Simulation summary

formula & symmetry & system & functional & remark & net magnetic moment μ [μB per atom] & lab value \\
\hline
RuMnTe$_{4}$ & P2/m & - & DFT-HSE06 & - & 0.50 & - \\
gamma′-Ni$_{4}$N & - & +1.2% biaxial strain in the (001) plane & SCAN & doubtful: the cells may be in different spin or electronic states, so their differences needn't come from the stated change & 0.36 & - \\
L10 NiFe & P4/mmm & +3% uniaxial strain along [100], other dimensions held & optPBE-vdW & - & 1.64 & unstrained Fe0.5Ni0.5 (alloy, Fm-3m): saturation moment per atom 1.56 μB (single crystal, 300 K, disordered, volume magnetization) \\
cubic LaFeO3 & Pm-3m & - & AM05 & - & 0.63 & LaFeO3 (orthorhombic perovskite, Pnma): saturation moment per atom 0.0088 μB (single crystal, in a saturating field, weak ferromagnetic moment of canted antiferromagnet) \\
WRu & Pm$\bar{3}$m & on the lattice of TiRu & v2-sregTM & doubtful & 0.44 & - \\
Ru$_{2}$Ir$_{2}$Co & Immm & - & DFT (LDA) & - & 0.08 & - \\
MnPd$_{2}$In & Fm$\bar{3}$m & +0.75% biaxial strain in the (001) plane & DFT (LDA) & - & 0.99 & - \\
Mg$_{10}$GdY & C2/m & - & HSE03 & - & 0.62 & - \\